First-principles data

Crystal  Symmetry  Theory  Remark  Enthalpy of formation [eV/atom]  expt.
NbTiSr2O6  P4/mmm, tetragonal  DFT-PBE  -  -3.03  -
Pb2GeSe3  P-3m1, trigonal  DFT (LDA)  -  -0.40  -
Bi3Pt2  P6_3/mmc, hexagonal  DFT-r2SCAN  -  -0.20  -
Fe3Cr3Ge2  P-6m2, hexagonal  DFT-PBE  -  0.01  -
Bi2Mg2Sr  P-3m1, trigonal  DFT-PBE  doubtful: it includes the strain energy of another functional's geometry  -0.59  -
MoSi2-type AlCr2  -  DFT-PBEsol  -  -0.12  formation enthalpy = -32.7 kJ/mol (C11)
SnSi3O8  R3m, rhombohedral  DFT (LDA)  -  -2.65  -
Zr3Ti2Si3  P63/mcm  DFT (LDA)  doubtful: it includes the strain energy of another functional's geometry  -0.90  -
Ge5S4Se  I4/mmm, tetragonal  DFT-PBE  -  -0.25  -
AuInSSe  P3m1  r²SCAN+D3(BJ)  doubtful: it includes the strain energy of another functional's geometry  -0.30  -
ZnCuO2  P3m1, trigonal  DFT-PBE  -  -0.90  -
Ga5PAs3Sb  Cm, monoclinic  DFT-r2SCAN  -  -0.40  -
SnMnO3  R3c, rhombohedral  r²SCAN+rVV10  doubtful: it includes the strain energy of another functional's geometry  -1.94  -
ZrTiN2O  Cm  MACE-MPA-0 (machine-learned potential)  -  -2.00  -
PtNi6CuAl8  Pmmm  DFT-r2SCAN  doubtful: it includes the strain energy of another functional's geometry  -0.68  -
AuCuAg  I4mm, tetragonal  LAK  -  -0.01  -